Simulation summary

(10-11) GdAl3 surface (space group R-3m), terminated by Gd over Al by r2SCAN => workfunction 3.57 eV